Calculated properties

| formula | symmetry | case | method | net spin magnetization integrated over the cell [μ_B] |
|---|---|---|---|---|
| Ni2SiO4 | Fd-3m | W substituting for Ni, 25% W | r2SCAN meta-GGA | 8 |